We ran DFT-PBEsol on AgCo [P3m1] (nonmagnetic calculation) and found that its DOS near EF (about ±0.2 eV) is 1.895 states/eV per atom, its avg. Fermi velocity vF is 1.624 10⁵ m/s and its total energy with respect to the ferromagnetically initialised solution is 291.0 meV per Co atom.

When InNiPd [P4/nmm] is calculated with WC, the DOS near EF (about ±0.2 eV) is 0.565 states/eV per atom.

We ran DFT-PBE on C₃Ge₂Si₄Sn [P3m1] and found that its DOS near EF (about ±0.2 eV) is 0.143 states/eV per atom.

We ran DFT (LDA) on La₂MnO₆Ru [Fm-3m] and found that its DOS near EF (about ±0.2 eV) is 0.292 states/eV per atom, its near-EF spin polarization is -17.82 % and its maximum local spin moment is 2.208 μ_B.